First-principles data

We ran r2SCAN on the Ti-Pt-Sn compound TiPt6Sn (P4/mmm) and found that its B0 is 236 GPa.
When PtV5F24 (platinum vanadium fluoride) (P-1) is calculated with r²SCAN+rVV10, the B0 is 32 GPa.
When Sc8C5H3 (P-4m2) is calculated with PBEsol, the B0 is 128 GPa.
When YNi4Si (yttrium nickel silicide) (Cmmm) is calculated with r2SCAN, the B0 is 169 GPa.
We ran r²SCAN+rVV10 on Cs2Be17FeHf18Te18 (C2) and found that its B0 is 31 GPa.
When (H3O)Cd(HCl)Cl2F (C2/m) is calculated with r²SCAN+rVV10, the B0 is 19 GPa.
When La3BiO7 (lanthanum bismuth oxide) (Cmcm) is calculated with r2SCAN, the B0 is 135 GPa.
We ran r2SCAN on the La-Pt-In compound La2Pt4In3 (Cmce) and found that its B0 is 115 GPa.